Within DFT-r2SCAN, Ga2(SeO4)3 in No. 148 is found to have an rms thermal displacement of Ga atoms parallel to c at 298 K of 0.081 Å, a root-mean-square displacement of gallium perpendicular to the c axis at 298 K of 0.079 Å, an rms thermal displacement of Se atoms parallel to c at 298 K of 0.081 Å, a root-mean-square displacement of selenium perpendicular to the c axis at 298 K of 0.074 Å, an rms thermal displacement of O atoms parallel to c at 298 K of 0.119 Å and a root-mean-square displacement of oxygen perpendicular to the c axis at 298 K of 0.110 Å.

Within r2SCAN+rVV10, MgHgZn2Se4 in No. 121 is found to have an rms thermal displacement of Se atoms parallel to c at 298 K of 0.109 Å and a root-mean-square displacement of selenium perpendicular to the c axis at 298 K of 0.112 Å.

CaCuN in No. 131 was studied in DFT-r2SCAN, where its rms thermal displacement of Ca atoms parallel to c at 298 K equals 0.078 Å, its root-mean-square displacement of calcium perpendicular to the c axis at 298 K equals 0.082 Å, its rms thermal displacement of Cu atoms parallel to c at 298 K equals 0.111 Å, its root-mean-square displacement of copper perpendicular to the c axis at 298 K equals 0.081 Å, its rms thermal displacement of N atoms parallel to c at 298 K equals 0.104 Å and its root-mean-square displacement of nitrogen perpendicular to the c axis at 298 K equals 0.082 Å.

Within DFT-r2SCAN, Nd3SbO7 in Cmcm is found to have a r.m.s. amplitude of vibration of neodymium parallel to the a axis at 298 K of 0.100 Å, a √⟨u_b²⟩ of Nd at 298 K of 0.068 Å, an rms thermal displacement of Nd atoms parallel to c at 298 K of 0.065 Å, a r.m.s. amplitude of vibration of antimony parallel to the a axis at 298 K of 0.056 Å, a √⟨u_b²⟩ of Sb at 298 K of 0.052 Å and an rms thermal displacement of Sb atoms parallel to c at 298 K of 0.050 Å.

ZrGe2O6 in P-31m was studied in DFT-r2SCAN, where its rms thermal displacement of Zr atoms parallel to c at 298 K equals 0.051 Å, its root-mean-square displacement of zirconium perpendicular to the c axis at 298 K equals 0.060 Å, its rms thermal displacement of Ge atoms parallel to c at 298 K equals 0.060 Å, its root-mean-square displacement of germanium perpendicular to the c axis at 298 K equals 0.050 Å, its rms thermal displacement of O atoms parallel to c at 298 K equals 0.067 Å and its root-mean-square displacement of oxygen perpendicular to the c axis at 298 K equals 0.064 Å.

Within DFT-r2SCAN, BaZnSi in P63/mmc is found to have an rms thermal displacement of Ba atoms parallel to c at 298 K of 0.106 Å, a root-mean-square displacement of barium perpendicular to the c axis at 298 K of 0.103 Å, an rms thermal displacement of Zn atoms parallel to c at 298 K of 0.104 Å, a root-mean-square displacement of zinc perpendicular to the c axis at 298 K of 0.095 Å, an rms thermal displacement of Si atoms parallel to c at 298 K of 0.118 Å and a root-mean-square displacement of silicon perpendicular to the c axis at 298 K of 0.086 Å.

CuScZrSe4 in No. 74 was studied in DFT-r2SCAN, where its r.m.s. amplitude of vibration of copper parallel to the a axis at 298 K equals 0.109 Å, its √⟨u_b²⟩ of Cu at 298 K equals 0.117 Å, its rms thermal displacement of Cu atoms parallel to c at 298 K equals 0.111 Å, its r.m.s. amplitude of vibration of scandium parallel to the a axis at 298 K equals 0.100 Å, its √⟨u_b²⟩ of Sc at 298 K equals 0.094 Å and its rms thermal displacement of Sc atoms parallel to c at 298 K equals 0.096 Å.

Within DFT-r2SCAN, Li5NBr2 in No. 71 is found to have a r.m.s. amplitude of vibration of bromine parallel to the a axis at 298 K of 0.120 Å, a √⟨u_b²⟩ of Br at 298 K of 0.130 Å and an rms thermal displacement of Br atoms parallel to c at 298 K of 0.141 Å.

CrBr2 in No. 12 was studied in r2SCAN+U+rVV10, where its r.m.s. amplitude of vibration of chromium parallel to the a axis at 298 K equals 0.155 Å, its √⟨u_b²⟩ of Cr at 298 K equals 0.108 Å, its rms thermal displacement of Cr atoms parallel to c at 298 K equals 0.161 Å, its r.m.s. amplitude of vibration of bromine parallel to the a axis at 298 K equals 0.151 Å, its √⟨u_b²⟩ of Br at 298 K equals 0.118 Å and its rms thermal displacement of Br atoms parallel to c at 298 K equals 0.146 Å.

YMgGaS4 in No. 74 was studied in DFT-r2SCAN, where its r.m.s. amplitude of vibration of gallium parallel to the a axis at 298 K equals 0.089 Å, its √⟨u_b²⟩ of Ga at 298 K equals 0.087 Å, its rms thermal displacement of Ga atoms parallel to c at 298 K equals 0.089 Å, its r.m.s. amplitude of vibration of sulfur parallel to the a axis at 298 K equals 0.095 Å, its √⟨u_b²⟩ of S at 298 K equals 0.090 Å and its rms thermal displacement of S atoms parallel to c at 298 K equals 0.094 Å.

KLaGeS4 in No. 4 was studied in r2SCAN+rVV10, where its r.m.s. amplitude of vibration of potassium parallel to the a axis at 298 K equals 0.176 Å, its √⟨u_b²⟩ of K at 298 K equals 0.185 Å, its rms thermal displacement of K atoms parallel to c at 298 K equals 0.130 Å, its r.m.s. amplitude of vibration of lanthanum parallel to the a axis at 298 K equals 0.103 Å, its √⟨u_b²⟩ of La at 298 K equals 0.121 Å and its rms thermal displacement of La atoms parallel to c at 298 K equals 0.112 Å.

C4H4CoN2O6V2 in No. 15 was studied in r2SCAN+rVV10, where its r.m.s. amplitude of vibration of cobalt parallel to the a axis at 298 K equals 0.089 Å, its √⟨u_b²⟩ of Co at 298 K equals 0.090 Å, its rms thermal displacement of Co atoms parallel to c at 298 K equals 0.087 Å, its r.m.s. amplitude of vibration of vanadium parallel to the a axis at 298 K equals 0.071 Å, its √⟨u_b²⟩ of V at 298 K equals 0.086 Å and its rms thermal displacement of V atoms parallel to c at 298 K equals 0.071 Å.

Ca7CuPt2O12 in No. 5 was studied in DFT-r2SCAN, where its r.m.s. amplitude of vibration of calcium parallel to the a axis at 298 K equals 0.082 Å, its √⟨u_b²⟩ of Ca at 298 K equals 0.083 Å, its rms thermal displacement of Ca atoms parallel to c at 298 K equals 0.080 Å, its r.m.s. amplitude of vibration of copper parallel to the a axis at 298 K equals 0.075 Å, its √⟨u_b²⟩ of Cu at 298 K equals 0.097 Å and its rms thermal displacement of Cu atoms parallel to c at 298 K equals 0.071 Å.

Within DFT-r2SCAN, HfS in I41md is found to have an rms thermal displacement of Hf atoms parallel to c at 298 K of 0.054 Å, a root-mean-square displacement of hafnium perpendicular to the c axis at 298 K of 0.054 Å, an rms thermal displacement of S atoms parallel to c at 298 K of 0.061 Å and a root-mean-square displacement of sulfur perpendicular to the c axis at 298 K of 0.061 Å.

Within r2SCAN+U, Cu2CoSiO5 in No. 12 is found to have a r.m.s. amplitude of vibration of copper parallel to the a axis at 298 K of 0.083 Å, a √⟨u_b²⟩ of Cu at 298 K of 0.103 Å, an rms thermal displacement of Cu atoms parallel to c at 298 K of 0.065 Å, a r.m.s. amplitude of vibration of cobalt parallel to the a axis at 298 K of 0.078 Å, a √⟨u_b²⟩ of Co at 298 K of 0.071 Å and an rms thermal displacement of Co atoms parallel to c at 298 K of 0.096 Å.

Within DFT-r2SCAN, olivine-type LiInSiO4 is found to have a r.m.s. amplitude of vibration of lithium parallel to the a axis at 298 K of 0.137 Å, a √⟨u_b²⟩ of Li at 298 K of 0.130 Å, an rms thermal displacement of Li atoms parallel to c at 298 K of 0.128 Å, a r.m.s. amplitude of vibration of indium parallel to the a axis at 298 K of 0.063 Å, a √⟨u_b²⟩ of In at 298 K of 0.063 Å and an rms thermal displacement of In atoms parallel to c at 298 K of 0.067 Å.

K3Fe2Se4 in No. 62 was studied in r2SCAN+rVV10, where its r.m.s. amplitude of vibration of potassium parallel to the a axis at 298 K equals 0.150 Å, its √⟨u_b²⟩ of K at 298 K equals 0.160 Å, its rms thermal displacement of K atoms parallel to c at 298 K equals 0.148 Å, its r.m.s. amplitude of vibration of iron parallel to the a axis at 298 K equals 0.118 Å, its √⟨u_b²⟩ of Fe at 298 K equals 0.110 Å and its rms thermal displacement of Fe atoms parallel to c at 298 K equals 0.121 Å.

Li2MgSiO4 in No. 14 was studied in DFT-r2SCAN, where its r.m.s. amplitude of vibration of lithium parallel to the a axis at 298 K equals 0.112 Å, its √⟨u_b²⟩ of Li at 298 K equals 0.102 Å, its rms thermal displacement of Li atoms parallel to c at 298 K equals 0.107 Å, its r.m.s. amplitude of vibration of magnesium parallel to the a axis at 298 K equals 0.087 Å, its √⟨u_b²⟩ of Mg at 298 K equals 0.074 Å and its rms thermal displacement of Mg atoms parallel to c at 298 K equals 0.085 Å.

Be2PN3 in No. 36 was studied in DFT-r2SCAN, where its r.m.s. amplitude of vibration of nitrogen parallel to the a axis at 298 K equals 0.054 Å, its √⟨u_b²⟩ of N at 298 K equals 0.053 Å and its rms thermal displacement of N atoms parallel to c at 298 K equals 0.053 Å.

Within r2SCAN+rVV10, SrH4P2O6 in P-1 is found to have a r.m.s. amplitude of vibration of phosphorus parallel to the a axis at 298 K of 0.102 Å, a √⟨u_b²⟩ of P at 298 K of 0.095 Å, an rms thermal displacement of P atoms parallel to c at 298 K of 0.116 Å, a r.m.s. amplitude of vibration of oxygen parallel to the a axis at 298 K of 0.121 Å, a √⟨u_b²⟩ of O at 298 K of 0.119 Å and an rms thermal displacement of O atoms parallel to c at 298 K of 0.156 Å.

Within DFT-r2SCAN, CuScF5 in No. 15 is found to have a r.m.s. amplitude of vibration of copper parallel to the a axis at 298 K of 0.076 Å, a √⟨u_b²⟩ of Cu at 298 K of 0.106 Å, an rms thermal displacement of Cu atoms parallel to c at 298 K of 0.087 Å, a r.m.s. amplitude of vibration of scandium parallel to the a axis at 298 K of 0.072 Å, a √⟨u_b²⟩ of Sc at 298 K of 0.083 Å and an rms thermal displacement of Sc atoms parallel to c at 298 K of 0.077 Å.

Bi2Fe4O9 in Pbam was studied in r2SCAN+U, where its r.m.s. amplitude of vibration of oxygen parallel to the a axis at 298 K equals 0.102 Å, its √⟨u_b²⟩ of O at 298 K equals 0.096 Å and its rms thermal displacement of O atoms parallel to c at 298 K equals 0.105 Å.

CaZnP in C2/m was studied in DFT-r2SCAN, where its r.m.s. amplitude of vibration of calcium parallel to the a axis at 298 K equals 0.086 Å, its √⟨u_b²⟩ of Ca at 298 K equals 0.100 Å, its rms thermal displacement of Ca atoms parallel to c at 298 K equals 0.108 Å, its r.m.s. amplitude of vibration of zinc parallel to the a axis at 298 K equals 0.090 Å, its √⟨u_b²⟩ of Zn at 298 K equals 0.101 Å and its rms thermal displacement of Zn atoms parallel to c at 298 K equals 0.101 Å.

Within r2SCAN+U, La5V2O12 in No. 5 is found to have a r.m.s. amplitude of vibration of oxygen parallel to the a axis at 298 K of 0.084 Å, a √⟨u_b²⟩ of O at 298 K of 0.091 Å and an rms thermal displacement of O atoms parallel to c at 298 K of 0.094 Å.

Ba2NiFe10Sn2O22 in No. 164 was studied in r2SCAN+U, where its rms thermal displacement of Sn atoms parallel to c at 298 K equals 0.060 Å, its root-mean-square displacement of tin perpendicular to the c axis at 298 K equals 0.056 Å, its rms thermal displacement of O atoms parallel to c at 298 K equals 0.079 Å and its root-mean-square displacement of oxygen perpendicular to the c axis at 298 K equals 0.078 Å.

Within DFT-r2SCAN, Ni2AuSn4 in No. 166 is found to have an rms thermal displacement of Ni atoms parallel to c at 298 K of 0.080 Å, a root-mean-square displacement of nickel perpendicular to the c axis at 298 K of 0.090 Å, an rms thermal displacement of Au atoms parallel to c at 298 K of 0.075 Å, a root-mean-square displacement of gold perpendicular to the c axis at 298 K of 0.104 Å, an rms thermal displacement of Sn atoms parallel to c at 298 K of 0.088 Å and a root-mean-square displacement of tin perpendicular to the c axis at 298 K of 0.084 Å.

Within DFT-r2SCAN, Sr5Ge2N6 in C2/c is found to have a r.m.s. amplitude of vibration of strontium parallel to the a axis at 298 K of 0.112 Å, a √⟨u_b²⟩ of Sr at 298 K of 0.105 Å, an rms thermal displacement of Sr atoms parallel to c at 298 K of 0.103 Å, a r.m.s. amplitude of vibration of germanium parallel to the a axis at 298 K of 0.070 Å, a √⟨u_b²⟩ of Ge at 298 K of 0.082 Å and an rms thermal displacement of Ge atoms parallel to c at 298 K of 0.071 Å.

Within r2SCAN+rVV10, Rb2In2As2O in No. 12 is found to have a r.m.s. amplitude of vibration of arsenic parallel to the a axis at 298 K of 0.114 Å, a √⟨u_b²⟩ of As at 298 K of 0.102 Å, an rms thermal displacement of As atoms parallel to c at 298 K of 0.112 Å, a r.m.s. amplitude of vibration of oxygen parallel to the a axis at 298 K of 0.093 Å, a √⟨u_b²⟩ of O at 298 K of 0.167 Å and an rms thermal displacement of O atoms parallel to c at 298 K of 0.167 Å.

Within r2SCAN+rVV10, FeTaTe3 in No. 11 is found to have a r.m.s. amplitude of vibration of iron parallel to the a axis at 298 K of 0.109 Å, a √⟨u_b²⟩ of Fe at 298 K of 0.101 Å, an rms thermal displacement of Fe atoms parallel to c at 298 K of 0.093 Å, a r.m.s. amplitude of vibration of tantalum parallel to the a axis at 298 K of 0.097 Å, a √⟨u_b²⟩ of Ta at 298 K of 0.089 Å and an rms thermal displacement of Ta atoms parallel to c at 298 K of 0.081 Å.

Within DFT-r2SCAN, Tl6TeO6 in No. 148 is found to have an rms thermal displacement of Tl atoms parallel to c at 298 K of 0.146 Å, a root-mean-square displacement of thallium perpendicular to the c axis at 298 K of 0.157 Å, an rms thermal displacement of Te atoms parallel to c at 298 K of 0.101 Å, a root-mean-square displacement of tellurium perpendicular to the c axis at 298 K of 0.104 Å, an rms thermal displacement of O atoms parallel to c at 298 K of 0.131 Å and a root-mean-square displacement of oxygen perpendicular to the c axis at 298 K of 0.137 Å.

Within DFT-r2SCAN, SrSc2F8 in No. 12 is found to have a r.m.s. amplitude of vibration of strontium parallel to the a axis at 298 K of 0.094 Å, a √⟨u_b²⟩ of Sr at 298 K of 0.083 Å, an rms thermal displacement of Sr atoms parallel to c at 298 K of 0.098 Å, a r.m.s. amplitude of vibration of scandium parallel to the a axis at 298 K of 0.071 Å, a √⟨u_b²⟩ of Sc at 298 K of 0.073 Å and an rms thermal displacement of Sc atoms parallel to c at 298 K of 0.068 Å.

Within DFT-r2SCAN, La2Si2O7 in No. 1 is found to have a r.m.s. amplitude of vibration of lanthanum parallel to the a axis at 298 K of 0.073 Å, a √⟨u_b²⟩ of La at 298 K of 0.076 Å, an rms thermal displacement of La atoms parallel to c at 298 K of 0.077 Å, a r.m.s. amplitude of vibration of silicon parallel to the a axis at 298 K of 0.065 Å, a √⟨u_b²⟩ of Si at 298 K of 0.066 Å and an rms thermal displacement of Si atoms parallel to c at 298 K of 0.067 Å.